CsPTeSe3 (space group C2/m) by r2SCAN+rVV10 => EFG Vzz (Cs) 4.74 ×10²¹ V/m², asymmetry parameter of the electric field gradient at Cs 0.66, size of the Cs NMR quadrupolar coupling CQ 0.393 MHz, highest zero-field quadrupole resonance frequency of the Cs nuclei 0.080 MHz, EFG Vzz (P) -1.64 ×10²¹ V/m², asymmetry parameter of the electric field gradient at P 0.46
Al5AgSe8 (space group C2) by r²SCAN => EFG Vzz (Ag) -1.49 ×10²¹ V/m², asymmetry parameter of the electric field gradient at Ag 0.68
ZnFe (space group Pmma) by r²SCAN => EFG Vzz (Fe) 2.49 ×10²¹ V/m², asymmetry parameter of the electric field gradient at Fe 0.04, EFG Vzz (Zn) 2.04 ×10²¹ V/m², asymmetry parameter of the electric field gradient at Zn 0.36, size of the Zn NMR quadrupolar coupling CQ 6.02 MHz, highest zero-field quadrupole resonance frequency of the Zn nuclei 1.76 MHz
RuMgLaSrO6 (space group Pc) by r²SCAN => EFG Vzz (Sr) -4.05 ×10²¹ V/m², asymmetry parameter of the electric field gradient at Sr 0.53, size of the Sr NMR quadrupolar coupling CQ 29.9 MHz, highest zero-field quadrupole resonance frequency of the Sr nuclei 4.87 MHz, EFG Vzz (La) -9.59 ×10²¹ V/m², asymmetry parameter of the electric field gradient at La 0.46
Sr2Ni3Ge5 (space group Ibam) by r²SCAN => EFG Vzz (Sr) 1.64 ×10²¹ V/m², asymmetry parameter of the electric field gradient at Sr 0.32, size of the Sr NMR quadrupolar coupling CQ 12.1 MHz, highest zero-field quadrupole resonance frequency of the Sr nuclei 2.00 MHz
GaRu2Sc8 (space group Imm2) by r²SCAN => EFG Vzz (Ru) 6.65 ×10²¹ V/m², asymmetry parameter of the electric field gradient at Ru 0.50, size of the Ru NMR quadrupolar coupling CQ 74.0 MHz, highest zero-field quadrupole resonance frequency of the Ru nuclei 21.2 MHz, EFG Vzz (Ga) -2.45 ×10²¹ V/m², asymmetry parameter of the electric field gradient at Ga 0.75
GaCo3Mg2 (space group P63/mmc) by r²SCAN => EFG Vzz (Mg) -0.73 ×10²¹ V/m², asymmetry parameter of the electric field gradient at Mg 0.00, size of the Mg NMR quadrupolar coupling CQ 3.53 MHz, highest zero-field quadrupole resonance frequency of the Mg nuclei 1.06 MHz, EFG Vzz (Co) -0.23 ×10²¹ V/m², asymmetry parameter of the electric field gradient at Co 0.36
ScZrPSe (space group R3m) by r²SCAN => EFG Vzz (Sc) 0.05 ×10²¹ V/m², asymmetry parameter of the electric field gradient at Sc 0.00, size of the Sc NMR quadrupolar coupling CQ 0.260 MHz, highest zero-field quadrupole resonance frequency of the Sc nuclei 0.056 MHz, EFG Vzz (Zr) 0.22 ×10²¹ V/m², asymmetry parameter of the electric field gradient at Zr 0.00
In4Au4Mg3 (space group Immm) by r²SCAN => EFG Vzz (In) 8.31 ×10²¹ V/m², asymmetry parameter of the electric field gradient at In 0.90, size of the In NMR quadrupolar coupling CQ 155 MHz, highest zero-field quadrupole resonance frequency of the In nuclei 24.1 MHz
Na2Tl2P2Se6 (space group C2/m) by r2SCAN+rVV10 => EFG Vzz (Na) -1.24 ×10²¹ V/m², asymmetry parameter of the electric field gradient at Na 0.90, size of the Na NMR quadrupolar coupling CQ 3.11 MHz, highest zero-field quadrupole resonance frequency of the Na nuclei 1.75 MHz, EFG Vzz (Tl) 3.46 ×10²¹ V/m², asymmetry parameter of the electric field gradient at Tl 0.23
RuMgY2C (space group P4/mmm) by r²SCAN => EFG Vzz (Ru) -21.9 ×10²¹ V/m², asymmetry parameter of the electric field gradient at Ru 0.00, size of the Ru NMR quadrupolar coupling CQ 244 MHz, highest zero-field quadrupole resonance frequency of the Ru nuclei 73.1 MHz, EFG Vzz (C) -3.52 ×10²¹ V/m², asymmetry parameter of the electric field gradient at C 0.00
Mn2AgKBr6 (space group C2/c) by r2SCAN+U+rVV10 => EFG Vzz (Mn) -1.28 ×10²¹ V/m², asymmetry parameter of the electric field gradient at Mn 0.98, size of the Mn NMR quadrupolar coupling CQ 10.2 MHz, highest zero-field quadrupole resonance frequency of the Mn nuclei 2.71 MHz
ULiRbS3 (space group Cmcm) by r2SCAN+rVV10 => EFG Vzz (Rb) 2.13 ×10²¹ V/m², asymmetry parameter of the electric field gradient at Rb 0.01, size of the Rb NMR quadrupolar coupling CQ 6.88 MHz, highest zero-field quadrupole resonance frequency of the Rb nuclei 3.44 MHz, EFG Vzz (Li) 0.055 ×10²¹ V/m², asymmetry parameter of the electric field gradient at Li 0.85
GaPd2Mg2 (space group C2/c) by r²SCAN => EFG Vzz (Mg) 1.22 ×10²¹ V/m², asymmetry parameter of the electric field gradient at Mg 0.66, size of the Mg NMR quadrupolar coupling CQ 5.87 MHz, highest zero-field quadrupole resonance frequency of the Mg nuclei 1.64 MHz, EFG Vzz (Pd) -12.1 ×10²¹ V/m², asymmetry parameter of the electric field gradient at Pd 0.33
TlCsGeOSe2 (space group C2/m) by r2SCAN+rVV10 => EFG Vzz (Cs) 6.96 ×10²¹ V/m², asymmetry parameter of the electric field gradient at Cs 0.35, size of the Cs NMR quadrupolar coupling CQ 0.577 MHz, highest zero-field quadrupole resonance frequency of the Cs nuclei 0.122 MHz, EFG Vzz (Tl) -16.9 ×10²¹ V/m², asymmetry parameter of the electric field gradient at Tl 0.02
Cs2NaCmCl6 (space group Fm-3m) by r2SCAN+rVV10 => EFG Vzz (Cs) 0.00 ×10²¹ V/m², EFG Vzz (Na) 0.00 ×10²¹ V/m², Vzz(Cm) 0.00 ×10²¹ V/m², EFG Vzz (Cl) 2.67 ×10²¹ V/m², asymmetry parameter of the electric field gradient at Cl 0.00, size of the Cl NMR quadrupolar coupling CQ 5.27 MHz